Simulation summary

At the DD-PBE0 on r2SCAN geometries level, an Ni atom inserted into amorphous Hf$_{2}$Si$_{2}$O$_{5}$N$_{2}$ (q = 0 e, averaged over the simulation cells) (remark: not checked against measurements; a learned potential made the glass; an electronic state is unsure) shows an energy barrier to migrate 10 Å from the most stable site of 1.98 eV.